Calculated properties

According to r²SCAN-D4/SMD//B3LYP-D4, the wet-etch step in which F⁻(aq) cleaves the B-O bond of B(OH)2-OSi(OH)3 (model cluster for borosilicate glass) (plus 2 explicit H2O, etchant conc. 1 M, proceeding associatively) (remark: this method missed its lab check; the change with temperature is unreliable) has a decadic logarithm of the Eyring–Polanyi rate per bond in s⁻¹ at 80 °C with etchant at 1 mol dm⁻³ of 2.8.
At the PBE0-D3(BJ)/SMD//B3LYP-D4 level, the aqueous cleavage of the Si-Si bond of Si(NH2)3-SiH3 (a cluster model of silicon-rich nitride) by water (3 further explicit waters, in pure water, associative path) (remark: this method missed its lab check; the change with temperature is unreliable) shows a base-10 logarithm of the per-bond Eyring rate (s⁻¹) in neat water at 80 °C of 1.1 and a base-10 logarithm of the per-bond Eyring rate (s⁻¹) in neat water at 160 °C of 1.8.
At the ωB97M-V/C-PCM//B3LYP-D4 level, the aqueous oxidation of the Si-Si bond of SiH(SiH3)2-SiH3 (a cluster model of silicon) by H2O2 (6 further explicit waters, etchant at 1 mol/L, multistep oxidation) (remark: this method missed its lab check; the change with temperature is unreliable) shows a decadic logarithm of the Eyring–Polanyi rate per bond in s⁻¹ at 80 °C with etchant at 1 mol dm⁻³ of -7.8.
At the ωB97M-V/C-PCM//B3LYP-D4 level, the aqueous oxidation of the Si-H bond of Si-H at a corner of a ten-atom cage cut from silicon and capped with H, as on a (111) face (a cluster model of silicon) by ClO⁻ (3 further explicit waters, etchant at 1 mol/L, multistep oxidation) (remark: this method missed its lab check; the change with temperature is unreliable; only the oxidant's O transfer was searched, and its Cl transfer may be much faster) shows a decadic logarithm of the Eyring–Polanyi rate per bond in s⁻¹ at 80 °C with etchant at 1 mol dm⁻³ of -2.5.
At the ωB97M-V/C-PCM//B3LYP-D4 level, acetic-acid cleavage of the Si–N bond in Si(NHSiH3)2(OH)–NHSiH3 (Si3N4 cluster model) in aqueous solution (plus 3 explicit H2O, etchant conc. 1 M, proceeding associatively) (remark: this method missed its lab check; the change with temperature is unreliable; ωB97M-V's Si-N barriers are far below those from measured etch rates) shows a decadic logarithm of the Eyring–Polanyi rate per bond in s⁻¹ at 80 °C with etchant at 1 mol dm⁻³ of 1.5.
According to r²SCAN-D4/SMD//B3LYP-D4, H3PO4-assisted hydrolysis of the B-O bond in BF2-OSi(OH)3 (a borosilicate glass cluster model) in aqueous solution (plus 3 explicit H2O, etchant conc. 1 M, proceeding associatively) (remark: this method missed its lab check; the change with temperature is unreliable; a deeper minimum may come first, from which it would be higher) has a decadic logarithm of the Eyring–Polanyi rate per bond in s⁻¹ at 80 °C with etchant at 1 mol dm⁻³ of 6.3 and a decadic logarithm of the Eyring–Polanyi rate per bond in s⁻¹ at 160 °C with etchant at 1 mol dm⁻³ of 7.7.
At the LC-ωPBE-D3(BJ)/SMD//B3LYP-D4 level, the cleavage of the Si–N bond of the silicon nitride cluster model SiF3-NHSiH3 by H3PO4 in aqueous solution (plus 4 explicit H2O, etchant conc. 1 M, proceeding associatively) (remark: this method missed its lab check; the change with temperature is unreliable; another path, with a much lower barrier, may be taken instead; ωB97M-V's Si-N barriers are far below those from measured etch rates) shows a decadic logarithm of the Eyring–Polanyi rate per bond in s⁻¹ at 80 °C with etchant at 1 mol dm⁻³ of 5.5 and a decadic logarithm of the Eyring–Polanyi rate per bond in s⁻¹ at 160 °C with etchant at 1 mol dm⁻³ of 7.1.
According to LC-ωPBE-D3(BJ)/SMD//B3LYP-D4, the aqueous cleavage of the Si-H bond of Si(SiH3)3-H (a cluster model of silicon) by F⁻ (4 further explicit waters, etchant at 1 mol/L, associative path) (remark: this method missed its lab check; the change with temperature is unreliable) has a decadic logarithm of the Eyring–Polanyi rate per bond in s⁻¹ at 80 °C with etchant at 1 mol dm⁻³ of -6.9.
At the PBE0-D3(BJ)/SMD//B3LYP-D4 level, the reaction of F⁻ with Si(OH)3-CH2F in water that breaks the Si-C bond (cluster model of an as-made or post-plasma low-k film) (plus 3 explicit H2O, etchant conc. 1 M, proceeding associatively) (remark: this method missed its lab check; the change with temperature is unreliable) shows a decadic logarithm of the Eyring–Polanyi rate per bond in s⁻¹ at 80 °C with etchant at 1 mol dm⁻³ of -8.7.
According to LC-ωPBE-D3(BJ)/SMD//B3LYP-D4, the aqueous cleavage of the Si-Si bond of Si(OH)3-SiH2PH2 (a cluster model of phosphorus-doped silicon) by HF (plus 3 explicit H2O, etchant conc. 1 M, proceeding associatively) (remark: this method missed its lab check; the change with temperature is unreliable) has a decadic logarithm of the Eyring–Polanyi rate per bond in s⁻¹ at 80 °C with etchant at 1 mol dm⁻³ of -2.1.
At the DLPNO-CCSD(T)/CBS//B3LYP-D4 plus ωB97M-V/SMD solvation level, the aqueous cleavage of the Si-H bond of SiF3-H by HF2⁻ with NH4⁺ (3 further explicit waters, etchant at 1 mol/L, its parts already together, associative path) (remark: this method missed its lab check; the change with temperature is unreliable; rough, as its top isn't a saddle) shows a log10(k_Eyring/s⁻¹) per bond at 80 °C with 1 mol/L pre-associated etchant of 6.1.
According to LC-ωPBE-D3(BJ)/SMD//B3LYP-D4, the aqueous cleavage of the Si-Si bond of SiHF2-SiH3 (a cluster model of silicon) by HF2⁻ with NH4⁺ (3 further explicit waters, etchant at 1 mol/L, its parts already together, associative path) (remark: this method missed its lab check; the change with temperature is unreliable) has a log10(k_Eyring/s⁻¹) per bond at 80 °C with 1 mol/L pre-associated etchant of -0.4.
According to ωB97M-V/C-PCM//B3LYP-D4, the Si-O bond-breaking step in wet etching of SiO2 (modeled by the Si(OH)F2-OSiH3 cluster) by liquid water (model with 2 extra explicit waters, reacting associatively in pure water) (remark: this method missed its lab check; the change with temperature is unreliable) has a base-10 logarithm of the per-bond Eyring rate (s⁻¹) in neat water at 80 °C of 3.3 and a base-10 logarithm of the per-bond Eyring rate (s⁻¹) in neat water at 160 °C of 3.6.
At the DLPNO-CCSD(T)/CBS//B3LYP-D4 plus ωB97M-V/SMD solvation level, the aqueous SiF3-OSiH3 + F⁻ reaction (Si–O cleavage, SiO2 cluster model) (plus 2 explicit H2O, etchant conc. 1 M, proceeding associatively) (remark: this method missed its lab check; the change with temperature is unreliable) shows a decadic logarithm of the Eyring–Polanyi rate per bond in s⁻¹ at 80 °C with etchant at 1 mol dm⁻³ of 3.2.
According to PBE0-D3(BJ)/SMD//B3LYP-D4, aqueous-phase Si–H scission by NH2O⁻ in the Si(SiH3)2F-H cluster model of Si (plus 3 explicit H2O, etchant conc. 1 M, proceeding associatively) (remark: this method missed its lab check; the change with temperature is unreliable) has a decadic logarithm of the Eyring–Polanyi rate per bond in s⁻¹ at 80 °C with etchant at 1 mol dm⁻³ of 2.8.
At the r²SCAN-D4/SMD//B3LYP-D4 level, the aqueous oxidation of the Si-Si bond of SiH(OSiH3)(SiH3)-SiH3 (a cluster model of silicon's native oxide) by ClO⁻ (3 further explicit waters, etchant at 1 mol/L, one-step oxidation) (remark: this method missed its lab check; the change with temperature is unreliable; only the oxidant's O transfer was searched, and its Cl transfer may be much faster) shows a decadic logarithm of the Eyring–Polanyi rate per bond in s⁻¹ at 80 °C with etchant at 1 mol dm⁻³ of 5.0.
According to r²SCAN-D4/SMD//B3LYP-D4, the aqueous cleavage of the Al-N bond of Al(NH2)2(NH3)-NHAl(NH2)2(NH3) (a cluster model of AlN) by OH⁻ (3 further explicit waters, etchant at 1 mol/L, hydrolysis) (remark: this method missed its lab check; the change with temperature is unreliable; a structure keeps a stray imaginary mode; the metal has fewer neighbors than in many solids, so may react far more easily than its film; the metal may hold too few waters; ωB97M-V's barriers on metals are below measured ones; forms with a further bridge, which can be much lower, were left out) has a decadic logarithm of the Eyring–Polanyi rate per bond in s⁻¹ at 80 °C with etchant at 1 mol dm⁻³ of 7.8.
According to LC-ωPBE-D3(BJ)/SMD//B3LYP-D4, aqueous Si-Ge scission with OH⁻ as the etching species (Si(GeH3)(OH)2-GeH3 cluster for SiGe) (plus 6 explicit H2O, etchant conc. 1 M, proceeding associatively) (remark: this method missed its lab check; the change with temperature is unreliable; ωB97M-V's barriers for Ge and SiGe are far above those from measured etch rates) has a decadic logarithm of the Eyring–Polanyi rate per bond in s⁻¹ at 80 °C with etchant at 1 mol dm⁻³ of 4.4.
According to LC-ωPBE-D3(BJ)/SMD//B3LYP-D4, the aqueous cleavage of the Si-Br bond of Si(SiH3)3-Br (a cluster model of silicon after a halogen's etch) by water (4 further explicit waters, in pure water, associative path) (remark: this method missed its lab check; the change with temperature is unreliable; rough, as its top isn't a saddle) has a base-10 logarithm of the per-bond Eyring rate (s⁻¹) in neat water at 80 °C of 6.3 and a base-10 logarithm of the per-bond Eyring rate (s⁻¹) in neat water at 160 °C of 6.1.
At the ωB97M-V/C-PCM//B3LYP-D4 level, the aqueous cleavage of the Si-O bond of Si-OH at a corner of the cube Si8O12, whose other corners bear H (a cluster model of SiO2) by H3PO4 (plus 3 explicit H2O, etchant conc. 1 M, proceeding associatively) (remark: this method missed its lab check; the change with temperature is unreliable; a structure keeps a stray imaginary mode; the vibrations don't confirm a saddle) shows a decadic logarithm of the Eyring–Polanyi rate per bond in s⁻¹ at 80 °C with etchant at 1 mol dm⁻³ of -1.6 and a decadic logarithm of the Eyring–Polanyi rate per bond in s⁻¹ at 160 °C with etchant at 1 mol dm⁻³ of -1.1.
According to PBE0-D3(BJ)/SMD//B3LYP-D4, the Si-O bond-breaking step in wet etching of SiO2 (modeled by the Si(OH)2F-OSiH3 cluster) by liquid water (model with 6 extra explicit waters, reacting associatively in pure water) (remark: this method missed its lab check; the change with temperature is unreliable) has a base-10 logarithm of the per-bond Eyring rate (s⁻¹) in neat water at 80 °C of 4.2 and a base-10 logarithm of the per-bond Eyring rate (s⁻¹) in neat water at 160 °C of 4.0.
According to LC-ωPBE-D3(BJ)/SMD//B3LYP-D4, oxidative attack by peroxyacetic acid on the Si–H bond of SiH(OH)2-H in aqueous medium (3 additional explicit water molecules, 1 M etchant, stepwise oxidation) (remark: this method missed its lab check; the change with temperature is unreliable) has a decadic logarithm of the Eyring–Polanyi rate per bond in s⁻¹ at 80 °C with etchant at 1 mol dm⁻³ of -5.6.
According to ωB97M-V/C-PCM//B3LYP-D4, Si–O bond cleavage in SiH2(GeH3)-OH (a cluster model of SiGe) by H3PO4 in aqueous solution (microsolvated by 3 additional H2O, c(etchant) = 1 mol/L, direct path without an adduct) (remark: this method missed its lab check; the change with temperature is unreliable) has a decadic logarithm of the Eyring–Polanyi rate per bond in s⁻¹ at 80 °C with etchant at 1 mol dm⁻³ of -0.6 and a decadic logarithm of the Eyring–Polanyi rate per bond in s⁻¹ at 160 °C with etchant at 1 mol dm⁻³ of 0.1.
According to PBE0-D3(BJ)/SMD//B3LYP-D4, the aqueous cleavage of the Si-O bond of SiF3-OSiH3 (a cluster model of SiO2) by water (6 further explicit waters, in pure water, associative path) (remark: this method missed its lab check; the change with temperature is unreliable; rough, as its top isn't a saddle) has a base-10 logarithm of the per-bond Eyring rate (s⁻¹) in neat water at 80 °C of 7.6 and a base-10 logarithm of the per-bond Eyring rate (s⁻¹) in neat water at 160 °C of 7.2.
According to ωB97M-V/C-PCM//B3LYP-D4, the hydrolytic cleavage of the Si–O bond in aqueous Si(OH)3-OH (in water alone, 1 additional explicit solvent water, associative mechanism) (remark: this method missed its lab check; the change with temperature is unreliable) has a base-10 logarithm of the per-bond Eyring rate (s⁻¹) in neat water at 80 °C of -4.5 and a base-10 logarithm of the per-bond Eyring rate (s⁻¹) in neat water at 160 °C of -2.8.
According to r²SCAN-D4/SMD//B3LYP-D4, the aqueous cleavage of the In-O bond of In(OH)2(H2O)-OGa(OH)2(H2O) (a cluster model of an oxide of In, Ga, Zn or Sn, such as IGZO or ITO) by HF with H3O⁺ (3 additional explicit water molecules, 1 M preassociated etchant, incoming ligand binds to the metal first) (remark: this method missed its lab check; the change with temperature is unreliable; the metal has fewer neighbors than in many solids, so may react far more easily than its film; the metal may hold too few waters; ωB97M-V's barriers on metals are below measured ones; forms with a further bridge, which can be much lower, were left out) has a log10(k_Eyring/s⁻¹) per bond at 80 °C with 1 mol/L pre-associated etchant of 6.3.
According to ωB97M-V/C-PCM//B3LYP-D4, B–N bond breaking in the BN model cluster B(NH2)2–NHB(NH2)2 by H3O⁺ acid hydrolysis in water (plus 3 explicit H2O, etchant conc. 1 M, proceeding associatively) (remark: this method missed its lab check; the change with temperature is unreliable; probably overstates the barrier, as another protonated group would leave first) has a decadic logarithm of the Eyring–Polanyi rate per bond in s⁻¹ at 80 °C with etchant at 1 mol dm⁻³ of 4.5 and a decadic logarithm of the Eyring–Polanyi rate per bond in s⁻¹ at 160 °C with etchant at 1 mol dm⁻³ of 5.9.
At the r²SCAN-D4/SMD//B3LYP-D4 level, the breaking of the Al-N bond in a cluster model of AlN, AlF2(H2O)-NHAl(OH)2(H2O), by HF with H3O⁺ participation in the aqueous phase (3 additional explicit water molecules, 1 M preassociated etchant, incoming ligand binds to the metal first) (remark: this method missed its lab check; the change with temperature is unreliable; the metal has fewer neighbors than in many solids, so may react far more easily than its film; the metal may hold too few waters; ωB97M-V's barriers on metals are below measured ones; forms with a further bridge, which can be much lower, were left out) shows a log10(k_Eyring/s⁻¹) per bond at 80 °C with 1 mol/L pre-associated etchant of 5.1.
According to LC-ωPBE-D3(BJ)/SMD//B3LYP-D4, the aqueous cleavage of the Ga-O bond of Ga(OH)F(H2O)-OGa(OH)2(H2O) (a cluster model of Ga2O3) by H3PO4 (3 further explicit waters, etchant at 1 mol/L, a path on which the metal first binds the new group) (remark: this method missed its lab check; the change with temperature is unreliable; the metal has fewer neighbors than in many solids, so may react far more easily than its film; the metal may hold too few waters; ωB97M-V's barriers on metals are below measured ones; forms with a further bridge, which can be much lower, were left out) has a decadic logarithm of the Eyring–Polanyi rate per bond in s⁻¹ at 80 °C with etchant at 1 mol dm⁻³ of 4.9 and a decadic logarithm of the Eyring–Polanyi rate per bond in s⁻¹ at 160 °C with etchant at 1 mol dm⁻³ of 6.3.
According to PBE0-D3(BJ)/SMD//B3LYP-D4, the aqueous oxidation of the Si-Si bond of Si(OH)3-Si(SiH3)(GeH3)2 (a cluster model of SiGe) by H2O2 (3 further explicit waters, etchant at 1 mol/L, multistep oxidation) (remark: this method missed its lab check; the change with temperature is unreliable) has a decadic logarithm of the Eyring–Polanyi rate per bond in s⁻¹ at 80 °C with etchant at 1 mol dm⁻³ of -1.1.
At the ωB97M-V/C-PCM//B3LYP-D4 level, the aqueous cleavage of the Si-O bond of SiF3-OZr(OH)3 (a cluster model of a silicate of Zr) by water (3 further explicit waters, in pure water, associative path) (remark: this method missed its lab check; the change with temperature is unreliable; the metal has fewer neighbors than in many solids, so may react far more easily than its film; the metal may hold too few waters; forms with a further bridge, which can be much lower, were left out) shows a base-10 logarithm of the per-bond Eyring rate (s⁻¹) in neat water at 80 °C of 5.5 and a base-10 logarithm of the per-bond Eyring rate (s⁻¹) in neat water at 160 °C of 6.4.
According to ωB97M-V/C-PCM//B3LYP-D4, Si-Si bond breaking in SiH2-Si by H2O with H3PO4 assistance, edge site, ten-atom Si cage with H termination, (100)-face cluster model, aqueous (microsolvated by 3 additional H2O, c(etchant) = 1 mol/L, direct path without an adduct) (remark: this method missed its lab check; the change with temperature is unreliable) has a decadic logarithm of the Eyring–Polanyi rate per bond in s⁻¹ at 80 °C with etchant at 1 mol dm⁻³ of -10.4 and a decadic logarithm of the Eyring–Polanyi rate per bond in s⁻¹ at 160 °C with etchant at 1 mol dm⁻³ of -8.0.